Q: What does r2SCAN with HSE06 band edges give for V on Ti's site in pre-perovskite PbTiO3 [I4/m]?
A: The number of unpaired electrons (q = +1) is 0.00, the number of unpaired electrons (q = 0) is 1 and the number of unpaired electrons (q = -1) is 2.

Q: What does r2SCAN with HSE06 band edges give for Bi vacancy in DyNiBi [F-43m]?
A: The number of unpaired electrons (q = +1) is 0.00 and the number of unpaired electrons (q = 0) is 1.